Computed values

compound & symmetry & system & method & result \\
\hline
Si & Fd-3m & Al on Si's site at the 30° Shockley partial, Burgers vector 1/6⟨112⟩, line along ⟨110⟩, glide plane (111), core structure: glide set, with its core atoms paired along the line, one defect per 15.4 Å of line & r2SCAN & nearest-neighbor distance of Al in bulk, q = -1 2.41 Å; Lowdin charge of Al, bulk defect in charge state -1 0.04 e \\
Ti & P6$_{3}$/mmc, no. 194 & Al_Ti at the prismatic ⟨a⟩ edge dislocation, Burgers vector b = 1/3⟨11-20⟩, dislocation line ∥ [0001], glide plane (1$\bar{1}$00), defect spacing along the line 9.2 Å & PBEsol & nearest-neighbor distance of Al at the dislocation core 2.62 Å; Löwdin Q(Al), core site -0.93 e; lowest-energy site to core center distance 1.3 Å; ΔV/V (Voronoi) of its most favorable site in the clean core -4.4 % \\